Calculated properties

Q: What does DFT (PBEsol) give for V5CN4 in P-6m2?
A: The logarithmic average phonon frequency ω_log is 45.2 meV and the twice the first moment of the Eliashberg function α²F(ω) is 717 meV².